Simulation summary

* MgPb4Se5 [R-3m]: DFT-r2SCAN ΔHf -0.81 eV per atom
* Sr2GeTe4 [P21/m]: r2SCAN+SOC (remark: doubtful: it includes the strain energy of another functional's geometry) ΔHf -1.11 eV per atom
* Zn2HgCdS4 [Pm, No. 6]: SevenNet-l3i5+D3(BJ) (machine-learned potential) ΔHf -0.65 eV per atom
* MoMgN2 [R-3m, No. 166]: RPA@r2SCAN ΔHf -0.70 eV per atom
* BeCd3S3Se [P4/mmm, No. 123]: DFT-r2SCAN ΔHf -0.49 eV per atom
* HfFeHg4 [F-43m]: DFT-PBEsol ΔHf 0.49 eV per atom
* HgCu5 [Cmmm, No. 65]: DFT (LDA) ΔHf 0.06 eV per atom
* SnSi8C [R3m, No. 160]: DFT-PBEsol ΔHf 0.28 eV per atom